DFT-HSE06 run on α-quartz SiO2 [P3221], interstitial Si, charge +3, spin 1/2, about C1 symmetry (remark: this charge is never the stable one) finished: total net spin on oxygen atoms = 0.35 electrons, total net spin on silicon atoms = 0.65 electrons